First-principles data

Crystal  Space group  Method  Remark  Result
molybdenum trioxide (MoO3)  Pc  r²SCAN+rVV10  -  nearest neighbours (Mo–O) 1.69 Å
selenium disulfide (SeS2)  C2  r²SCAN and r²SCAN+rVV10  -  refractive indices for light polarised (at θ = 62° from z and φ = 0° from x) 2.002; refractive indices for light polarised (along b) 2.110; refractive indices for light polarised (at θ = 28° from z and φ = 180° from x) 3.063
HoRh3Si2  P6/mmm  r2SCAN meta-GGA  4f levels left out  theoretical band gap 0.0 eV
NaLa(CO3)2  Pmc2_1  r2SCAN meta-GGA  -  energy above hull 0.0 meV/atom; cohesive energy 6.04 eV/atom; density 3.91 g/cm³